Simulation summary

Formula, Case, Method, Remark, Result
wurtzite AlN with Sc on 50% of the cation sites, "(0001) film at +1% biaxial strain, one quasi-random Al24Sc24N48 cell, uniform polarization reversal through the layered hexagonal structure", HSE06 on r2SCAN+rVV10 geometries, not checked against measurements, switching barrier 40.9 meV per formula unit
polar o-HfO2 co-doped on the cation sublattice with Y (12.5%) and Ta (12.5%), "0 GPa, one Hf24Y4Ta4O64 quasirandom supercell, spatially uniform +P to −P switching, cross-plane oxygen motion through Pbcm", HSE06 on r2SCAN+rVV10 geometries, not checked against measurements, switching barrier 177.8 meV per formula unit
"barium-doped ZrO2 in the polar Pca2_1 phase, Ba on 3.12% of cation sites with compensating V_O on 1.56% of O sites", "(001) layer under equibiaxial strain of +1%, one Zr31BaO63 special quasi-random cell, domain-wall-free switching through Pbcm with oxygen displaced across the cation layers", HSE06 on r2SCAN+rVV10 geometries, not checked against measurements, switching barrier 165.6 meV per formula unit
"Ce-substituted Pca2₁ ZrO2, 6.25% of cation sites", "(111) layer under equibiaxial strain of +2%, one Zr30Ce2O64 special quasi-random cell, domain-wall-free switching through Pbcm with oxygen displaced across the cation layers", DFT (LDA), not checked against measurements, "switching barrier 150.3 meV per formula unit; energy of the reversed state relative to the start, with the dopants left in place -6.0 meV per formula unit; spontaneous polarization (half the charge switched along c) 71.8 μC/cm²"